Computed values

According to r2SCAN+rVV10, a surface Ga atom (bonded to 3 As, and to N of the adsorbate; 0.2 Å below the adsorbate-free surface's top heavy atom) beside intact adsorbed HfCp(NMe2)3 on clean (110)-oriented GaAs surface (at a coverage of 0.74/nm²) has a min. Ga-As bond distance of 2.44 Å, a largest bond length d(Ga–As) of 2.52 Å and a bond length between surface Ga and adsorbate N of 2.05 Å.